Q: What does HSE06 give for Fe2IrRh3Pt3 (space group Cm) (+1.5% biaxial strain in the (010) plane, other dimensions held) (remark: not the ground state)?
A: The density of states within about 0.2 eV of the Fermi level is 0.545 states/eV per atom, the spin polarisation near the Fermi level is -11.98 % and the largest spin moment on one atom is 3.657 μB.

Task: estimate the PBEsol result for ZrTiIr (space group Imma, orthorhombic).
Answer: density of states within about 0.2 eV of the Fermi level 0.802 states/eV per atom